Simulation summary

B2GP-PLYP-D3(BJ)//ωB97X-D3(BJ) run on ionizing electron–BH₂(AsH₃) collision producing BH₂ + AsH₃⁺ + 2e in the gas phase (remark: not checked against measurements; the neutral has a lower form) finished: thermochemical reaction threshold ΔE(0 K) = 10.67 eV
r2SCAN + T-matrix and Boltzmann transport run on ZnInGaO₄ (IGZO) (R3m), nitrogen-for-oxygen substitution (NO), ordered structure, O site coordinated by 3 Ga and 1 Zn, -1 charge state, electron-phonon scattering neglected, defect concentration 1×10²⁰ cm⁻³ (remark: this method missed its lab check on dopants that give free carriers; the defect's scattering is probably a little low; the real, disordered material conducts heat much less well) finished: mode-averaged phonon-defect scattering rate at 0.5 THz with only the interatomic force constants (IFCs) perturbed = 0.0046 ns⁻¹, mode-averaged phonon-defect scattering rate at 1 THz with only the interatomic force constants (IFCs) perturbed = 0.068 ns⁻¹, mode-averaged phonon-defect scattering rate at 1.5 THz with only the interatomic force constants (IFCs) perturbed = 0.35 ns⁻¹, mode-averaged phonon-defect scattering rate at 2 THz with only the interatomic force constants (IFCs) perturbed = 1.7 ns⁻¹, mode-averaged phonon-defect scattering rate at 3 THz with only the interatomic force constants (IFCs) perturbed = 16 ns⁻¹, mode-averaged phonon-defect scattering rate at 4 THz with only the interatomic force constants (IFCs) perturbed = 13 ns⁻¹